First-principles data

compound & symmetry & system & theory & remark & result \\
\hline
the gas-phase oxidative addition IrCl3 + CH3CH2I → Ir(C2H5)Cl3I & - & - & PBE0-D3(BJ)//ωB97X-D3(BJ) & the same calculation in ωB97M-V missed its lab check on activation energies; part of the path wasn't followed, so the barrier may be higher; strong spin-orbit coupling is left out; backside and radical paths weren't searched & enthalpy of the singlet transition state relative to the separated reactants at 298 K -30.2 kJ mol⁻¹ \\
reaction CoH(PF$_3$)$_4$* → CoH(PF$_3$)$_3$* + PF$_3$* on Si-terminated CoSi$_2$(111) precovered with 2.7 N(CH$_3$)$_2$ per nm² & - & 1.49 nm² cell & harmonic transition-state theory on r2SCAN+rVV10//rev-vdW-DF2 & the same calculation in rev-vdW-DF2 missed its lab check on clean surfaces' barriers; may be too fast, as any rise to the separated fragments isn't counted & log10 of the forward rate coefficient in s⁻¹ at 200 °C -3.9; log10 of the forward rate coefficient in s⁻¹ at 300 °C -0.9; log10 of the forward rate coefficient in s⁻¹ at 400 °C 1.3; base-10 logarithm of the reaction probability per incident gas molecule at 300 °C, if not blocked by the layer -10.7 \\
perovskite SrTiO$_3$ with 3 Sr replaced by Nd and 3 Ti by Al in a supercell of 8 formula units & - & one quasi-random cell, stress-free, space group P1 & GGA-PBEsol & not checked against measurements & ω$_{min}$ of the optical phonons at Γ (40-atom cell, nonanalytic term excluded) 52 cm⁻¹; Gamma-point frequency of the top optical branch (40-atom cell, nonanalytic term omitted) 805 cm⁻¹ \\
polar o-Hf$_{0.5}$Zr$_{0.5}$O$_2$ with 3.12% of the cations replaced by Sr and 1.56% of the O sites left vacant as compensation & - & clamped to the polar phase's (111) plane at -1% biaxial strain, in its own lowest orientation, one quasi-random Zr16Hf15SrO63 cell & r2SCAN+rVV10 & not checked against measurements & ΔE vs. polar Pca21 film 0.0 meV per formula unit \\
one-layer-thick 2D WSe$_2$ & - & one impact of a neutral 15 eV Ar atom, incident along the normal, aimed at a point 0.1 Å from the highest atom, which is Se, on a line that passes 0.10 Å from Se at the top and 1.81 Å from W 1.7 Å below the top, slab at 0 K, depths below the host's highest atom, negative above it & r2SCAN molecular dynamics & one trajectory, not a mean & kinetic energy of the target slab 1.3 fs into the simulation 0.00 eV; kinetic energy of the target slab 8.9 fs into the simulation 0.00 eV; kinetic energy of the target slab 16.6 fs into the simulation 0.01 eV; kinetic energy of the target slab 25 fs into the simulation 0.29 eV; kinetic energy of the target slab 31.4 fs into the simulation 2.30 eV; kinetic energy of the target slab 49.9 fs into the simulation 5.59 eV \\
amorphous indium gallium oxide with an atomic In:Ga ratio of 2:1 & - & O atom (bonded to 2 In and 1 Ga; to 3 In and 1 Ga without the defect; 2.15 Å from the defect) at an O vacancy (charge +2; the missing O was bonded to 2 In and 1 Ga; nearest metals Ga at 2.1 Å, In at 2.3 Å, In at 2.4 Å, In at 3.4 Å and In at 3.6 Å) & LAK on r2SCAN geometries & such values missed their lab check; a learned potential made the glass & ¹⁷O quadrupole coupling C_Q (eQV_zz/h) 5.04 MHz \\
4H-SiC & P6$_3$mc, No. 186 & $\mathrm{Si_{C}}$–$\mathrm{O_{i}}$ center, on the quasi-cubic site of C, net spin 0 μB at charge +2 and 1 μB at charge +1, in a metastable form at charge +2 & DD-r2SCAN & one charge is never the lowest (negative U) & offset ΔQ of the potential energy curve minima for charge states +2 and +1 3.67 amu^½ Å; max. atomic displacement, +2/+1 0.45 angstrom \\
Pbcn Hf$_{0.5}$Zr$_{0.5}$O$_2$ (011) slab in vacuum (8 cation layers) & - & indexed on a 4.9 × 5.7 × 5.2 Å cell, Hf and Zr in alternate planes, with 2 H2O taken up on each face per 38 Å² cell & LDA on r2SCAN+rVV10 geometries & not checked against measurements & energy of the uncleaved crystal above the bulk monoclinic phase (space group P21/c) 194.4 meV per cation \\